Simulation summary

amorphous In-Zn mixed oxide with a molar In-to-Zn ratio of 2:1, Zn atom (bonded to 4 O; 2.52 Å from the defect) at interstitial H (charge -1; as a hydroxyl; nearest metals Zn at 2.5 Å, In at 2.5 Å, Zn at 2.5 Å, In at 2.9 Å and Zn at 3.1 Å) by HSE06 on r2SCAN geometries (remark: such values missed their lab check; a learned potential made the glass; it may ionize in a larger cell; metals trap two of the electrons, and in HSE06 such forms are almost never as stable as charge +1) -> ⁶⁷Zn quadrupole coupling constant (C_Q) -28.2 MHz
amorphous In-Zn mixed oxide with a molar In-to-Zn ratio of 1:2, Zn atom (bonded to 4 O at 1.90 to 2.14 Å), pristine structure from quench run 5 by HSE06 on r2SCAN geometries (remark: such values missed their lab check; a learned potential made the glass) -> ⁶⁷Zn quadrupole coupling constant (C_Q) 26.3 MHz
amorphous Ga-Zn mixed oxide with a molar Ga-to-Zn ratio of 1:5, Zn atom (bonded to 4 O; 3.90 Å from the defect) at an O vacancy (charge +2; the missing O was bonded to 1 Ga and 3 Zn; nearest metals Zn at 2.3 Å, Zn at 2.4 Å, Zn at 2.5 Å, Ga at 3.1 Å and Zn at 3.4 Å) by r²SCAN (remark: such values missed their lab check; a learned potential made the glass; includes a lasting rearrangement of the glass) -> ⁶⁷Zn quadrupole coupling constant (C_Q) 16.9 MHz, EFG tensor asymmetry 0.79
amorphous indium gallium zinc oxide with an atomic ratio of In:Ga:Zn = 2:1:2, Zn atom (bonded to 4 O; 3.80 Å from the defect) at interstitial H (charge -1; as H on metal; nearest metals Zn at 1.6 Å, In at 1.9 Å, Ga at 3.4 Å, Zn at 3.5 Å and Zn at 3.5 Å) by LAK on r2SCAN geometries (remark: such values missed their lab check; a learned potential made the glass; usually not the lowest form at this charge) -> ⁶⁷Zn quadrupole coupling constant (C_Q) 18.6 MHz
amorphous Ga-Zn oxide (Ga:Zn = 2:1), Zn atom (bonded to 5 O; to 4 O without the defect; 2.46 Å from the defect) at an O vacancy (charge +2; the missing O was bonded to 2 Ga and 1 Zn; nearest metals Ga at 2.0 Å, Ga at 2.3 Å, Zn at 2.5 Å, Ga at 3.1 Å and Ga at 3.4 Å) by r²SCAN (remark: such values missed their lab check; a learned potential made the glass; includes a lasting rearrangement of the glass) -> ⁶⁷Zn quadrupole coupling constant (C_Q) -25.1 MHz, EFG tensor asymmetry 0.47
amorphous indium gallium zinc oxide with an atomic ratio of In:Ga:Zn = 1:2:1, Zn atom (bonded to 4 O; to 5 O without the defect; 3.72 Å from the defect) at interstitial H (charge -1; as H on metal; nearest metals Zn at 1.7 Å, Ga at 1.9 Å, Zn at 2.4 Å, Ga at 2.5 Å and In at 3.4 Å) by HSE06 on r2SCAN geometries (remark: such values missed their lab check; a learned potential made the glass; usually not the lowest form at this charge) -> ⁶⁷Zn quadrupole coupling constant (C_Q) -23.1 MHz
amorphous indium gallium zinc oxide with an atomic ratio of In:Ga:Zn = 2:3:1, Zn atom (bonded to 5 O; 2.76 Å from the defect) at an O vacancy holding two H (charge +2; as one H on metal and a hydroxyl; the missing O was bonded to 1 In and 2 Ga; nearest metals Ga at 1.9 Å, In at 2.1 Å, Ga at 2.5 Å, In at 3.1 Å and Ga at 3.5 Å) by LAK on r2SCAN geometries (remark: such values missed their lab check; a learned potential made the glass; the sign means little, as η is near 1) -> ⁶⁷Zn quadrupole coupling constant (C_Q) 17.2 MHz
amorphous indium gallium zinc oxide with an atomic ratio of In:Ga:Zn = 2:1:3, Zn atom (bonded to 5 O; 3.45 Å from the defect) at an O vacancy (charge +2; the missing O was bonded to 2 In and 1 Zn; nearest metals Zn at 2.3 Å, In at 2.3 Å, In at 2.8 Å, In at 3.1 Å and In at 3.2 Å) by HSE06 on r2SCAN geometries (remark: such values missed their lab check; a learned potential made the glass) -> ⁶⁷Zn quadrupole coupling constant (C_Q) -8.8 MHz
amorphous Ga-Zn mixed oxide with a molar Ga-to-Zn ratio of 1:2, Zn atom (bonded to 4 O; 3.95 Å from the defect) at interstitial H (charge -1; as a hydroxyl; nearest metals Zn at 2.4 Å, Ga at 2.6 Å, Zn at 2.6 Å, Ga at 2.6 Å and Zn at 3.0 Å) by LAK on r2SCAN geometries (remark: such values missed their lab check; a learned potential made the glass; metals trap two of the electrons, and in HSE06 such forms are almost never as stable as charge +1) -> ⁶⁷Zn quadrupole coupling constant (C_Q) -37.3 MHz
amorphous In-Ga-Zn oxide (In:Ga:Zn = 3:2:1), Zn atom (bonded to 4 O; to 5 O without the defect; 2.24 Å from the defect) at an O vacancy (charge 0; the missing O was bonded to 2 In, 1 Ga and 1 Zn; nearest metals In at 1.7 Å, Ga at 1.8 Å, Zn at 2.2 Å, In at 2.4 Å and In at 3.4 Å) by LAK on r2SCAN geometries (remark: such values missed their lab check; a learned potential made the glass) -> ⁶⁷Zn quadrupole coupling constant (C_Q) 21.3 MHz
amorphous indium gallium zinc oxide with an atomic ratio of In:Ga:Zn = 1:3:6, Zn atom (bonded to 4 O; 3.95 Å from the defect) at interstitial H (charge +1; as a hydroxyl; nearest metals Zn at 2.5 Å, Zn at 2.5 Å, Zn at 2.6 Å, Ga at 3.1 Å and In at 3.6 Å) by HSE06 on r2SCAN geometries (remark: such values missed their lab check; a learned potential made the glass; includes a lasting rearrangement of the glass) -> ⁶⁷Zn quadrupole coupling constant (C_Q) -12.0 MHz
amorphous indium gallium zinc oxide with an atomic ratio of In:Ga:Zn = 1:1:2, Zn atom (bonded to 4 O; 3.77 Å from the defect) at an O vacancy (charge +2; the missing O was bonded to 2 In, 1 Ga and 1 Zn; nearest metals In at 2.3 Å, Zn at 2.5 Å, Ga at 2.8 Å, In at 2.8 Å and Ga at 3.0 Å) by HSE06 on r2SCAN geometries (remark: such values missed their lab check; a learned potential made the glass) -> ⁶⁷Zn quadrupole coupling constant (C_Q) -27.6 MHz
amorphous In-Zn mixed oxide with a molar In-to-Zn ratio of 1:5, Zn atom (bonded to 3 O and 1 H; to 4 O without the defect; 1.89 Å from the defect) at an O vacancy holding one H (charge +1; as H on metal; the missing O was bonded to 4 Zn; nearest metals Zn at 1.9 Å, Zn at 1.9 Å, Zn at 2.1 Å, Zn at 2.6 Å and Zn at 3.2 Å) by HSE06 on r2SCAN geometries (remark: such values missed their lab check; a learned potential made the glass) -> ⁶⁷Zn quadrupole coupling constant (C_Q) 26.3 MHz
amorphous indium gallium zinc oxide with an atomic ratio of In:Ga:Zn = 4:2:3, Zn atom (bonded to 5 O; 3.86 Å from the defect) at an O vacancy holding one H (charge -1; as H on metal; the missing O was bonded to 1 In, 1 Ga and 2 Zn; nearest metals Ga at 1.7 Å, Zn at 1.9 Å, Zn at 1.9 Å, In at 2.6 Å and Ga at 3.2 Å) by LAK on r2SCAN geometries (remark: such values missed their lab check; a learned potential made the glass; metals trap two of the electrons, and in HSE06 such forms are almost never as stable as charge +1; the sign means little, as η is near 1) -> ⁶⁷Zn quadrupole coupling constant (C_Q) 8.3 MHz
amorphous indium gallium zinc oxide with an atomic ratio of In:Ga:Zn = 1:1:4, Zn atom (bonded to 5 O; to 4 O without the defect; 3.48 Å from the defect) at interstitial H (charge -1; as a hydroxyl; nearest metals Zn at 2.3 Å, Zn at 2.7 Å, Zn at 2.7 Å, Ga at 2.8 Å and In at 2.8 Å) by r²SCAN (remark: such values missed their lab check; a learned potential made the glass; metals trap two of the electrons, and in HSE06 such forms are almost never as stable as charge +1; includes a lasting rearrangement of the glass) -> ⁶⁷Zn quadrupole coupling constant (C_Q) -11.9 MHz, EFG tensor asymmetry 0.84
amorphous Ga-Zn oxide (Ga:Zn = 1:1), Zn atom (bonded to 4 O; 3.40 Å from the defect) at an O vacancy (charge +2; the missing O was bonded to 2 Ga and 1 Zn; nearest metals Ga at 1.9 Å, Zn at 2.0 Å, Ga at 2.7 Å, Ga at 3.3 Å and Zn at 3.4 Å) by HSE06 on r2SCAN geometries (remark: such values missed their lab check; a learned potential made the glass) -> ⁶⁷Zn quadrupole coupling constant (C_Q) -23.7 MHz
amorphous In-Zn mixed oxide with a molar In-to-Zn ratio of 1:1, Zn atom (bonded to 4 O at 1.92 to 2.03 Å) (the 2nd highest in coupling of 3 such), pristine structure from quench run 7 by HSE06 on r2SCAN geometries (remark: such values missed their lab check; a learned potential made the glass) -> ⁶⁷Zn quadrupole coupling constant (C_Q) -17.0 MHz
amorphous In-Ga-Zn oxide (In:Ga:Zn = 3:1:1), Zn atom (bonded to 4 O; 2.42 Å from the defect) at an O vacancy with one H 2.7 Å away (charge -1; as H on metal; the missing O was bonded to 4 In; the metals nearest to the vacant site are In at 1.9 Å, In at 2.3 Å, In at 2.6 Å, In at 2.7 Å and In at 2.8 Å) by r²SCAN (remark: such values missed their lab check; a learned potential made the glass; it may ionize in a larger cell; metals trap two of the electrons, and in HSE06 such forms are almost never as stable as charge +1) -> ⁶⁷Zn quadrupole coupling constant (C_Q) -17.5 MHz, EFG tensor asymmetry 0.17
amorphous Ga-Zn mixed oxide with a molar Ga-to-Zn ratio of 5:1, Zn atom (bonded to 4 O; 2.76 Å from the defect) at two interstitial H from a split H2 (charge 0; as one H on metal and a hydroxyl; the metals nearest to either H are Ga at 1.6 Å, Ga at 2.4 Å, Ga at 2.5 Å, Zn at 2.8 Å and Ga at 3.0 Å) by LAK on r2SCAN geometries (remark: such values missed their lab check; a learned potential made the glass; the sign means little, as η is near 1) -> ⁶⁷Zn quadrupole coupling constant (C_Q) -12.8 MHz
amorphous indium gallium zinc oxide with an atomic ratio of In:Ga:Zn = 5:1:6, Zn atom (bonded to 4 O; 3.65 Å from the defect) at an O vacancy holding one H (charge -1; as H on metal; the missing O was bonded to 2 In and 1 Ga; nearest metals Ga at 1.6 Å, In at 1.7 Å, In at 2.4 Å, Zn at 3.3 Å and Zn at 3.7 Å) by r²SCAN (remark: such values missed their lab check; a learned potential made the glass; it may ionize in a larger cell; metals trap two of the electrons, and in HSE06 such forms are almost never as stable as charge +1) -> ⁶⁷Zn quadrupole coupling constant (C_Q) 18.3 MHz, EFG tensor asymmetry 0.71
amorphous In-Zn oxide (In:Zn = 1:3), Zn atom (bonded to 4 O; 2.64 Å from the defect) at an O vacancy holding one H (charge -1; as H on metal; the missing O was bonded to 2 In and 1 Zn; nearest metals Zn at 1.9 Å, In at 2.1 Å, In at 2.2 Å, Zn at 2.6 Å and Zn at 2.9 Å) by LAK on r2SCAN geometries (remark: such values missed their lab check; a learned potential made the glass; it may ionize in a larger cell; metals trap two of the electrons, and in HSE06 such forms are almost never as stable as charge +1) -> ⁶⁷Zn quadrupole coupling constant (C_Q) 18.6 MHz
amorphous In-Zn oxide (In:Zn = 5:1), Zn atom (bonded to 4 O at 1.90 to 2.11 Å), defect-free, quenched sample 6 by HSE06 on r2SCAN geometries (remark: such values missed their lab check; a learned potential made the glass) -> ⁶⁷Zn quadrupole coupling constant (C_Q) 23.1 MHz
amorphous indium gallium zinc oxide with an atomic ratio of In:Ga:Zn = 1:4:1, Zn atom (bonded to 5 O; 3.44 Å from the defect) at an O vacancy holding one H (charge +1; as H on metal; the missing O was bonded to 2 Ga and 1 Zn; nearest metals Ga at 1.9 Å, Ga at 1.9 Å, Zn at 2.3 Å, Zn at 3.6 Å and Zn at 3.7 Å) by HSE06 on r2SCAN geometries (remark: such values missed their lab check; a learned potential made the glass) -> ⁶⁷Zn quadrupole coupling constant (C_Q) 24.2 MHz